DFT results

K2Mn(CO3)2(O2) (space group #2) / r²SCAN+U / maximum local magnetic moment: 2.62 μ_B / spontaneous magnetization: 0.00 T / energy by which FM order is favored over the best competing order: -21.1 meV per magnetic atom
silver gold neptunium selenide (AgAu2NpSe6) (space group #12) / r²SCAN+rVV10 (remark: the magnetic order is undecided) / maximum local magnetic moment: 3.05 μ_B / spontaneous magnetization: 0.00 T / spin polarization ratio at the Fermi energy (absolute value): 0.00 %
Nb2VTeSe8 (space group P21/m) / r²SCAN+D4 / maximum local magnetic moment: 1.27 μ_B / spontaneous magnetization: 0.00 T / spin polarization ratio at the Fermi energy (absolute value): 0.00 % / energy by which FM order is favored over the best competing order: -14 meV per magnetic atom
Ni3SnTeO8 (space group #166) / r²SCAN+U (remark: the magnetic order is undecided) / maximum local magnetic moment: 1.34 μ_B / spontaneous magnetization: 0.30 T / spin polarization ratio at the Fermi energy (absolute value): 98 % / energy by which FM order is favored over the best competing order: 3 meV per magnetic atom